[r2SCAN+D3(BJ)] monoclinic As₂S₃ (C2/m): density = 3.779 g/cm³, mean distance to the nearest neighbour = 2.313 Å, lattice constant a = 13.34 Å, lattice constant b = 3.551 Å, lattice constant c = 9.170 Å, β of the conventional cell = 95.62 °; vs lab value: As2S3 (phase not stated): density 3.43 g/cm³ (300 K)
[HISS] tetragonal InAgHf₂ (P4/mmm): theoretical band gap = 0.00 eV
[HSEsol] trigonal ZnMg₅S₂Te₄ (P3m1) (remark: without LO-TO splitting): top optical phonon = 379 cm-1
[SevenNet-l3i5 (machine-learned potential)] tetragonal IrNbMo₂ (P4₂/mmc): lowest optical phonon at the zone centre (negative if imaginary) = 87.86 cm⁻¹
[PBEsol] tetragonal ZnHgCd₂Se₄ (P4̄m2): elastic constant C44 = 24.45 GPa, Poisson's ratio (Hill average) = 0.357, longitudinal speed of sound in a polycrystal = 3.540 km/s, transverse speed of sound in a polycrystal = 1.667 km/s, elastic Debye temperature = 186.5 K
[MACE-MPA-0 (machine-learned potential)] CaSb2SnO6 (R3), +2.25% shear strain between [1-100] and [0001]: energy relative to the unstrained cell = 0.270 meV/atom, shear stress = 0.220 GPa
[MACE-MPA-0 (machine-learned potential)] tetragonal Pd₃NiNb₄Ta₄ (I4mm): transverse speed of sound in a polycrystal = 2.357 km/s, elastic Debye temperature = 308.2 K
[PET-OMAD-S (machine-learned potential)] trigonal ZrY₂N₃ (P3̄m1), at a pressure of 12 GPa (remark: without LO-TO splitting): top optical phonon = 564 cm-1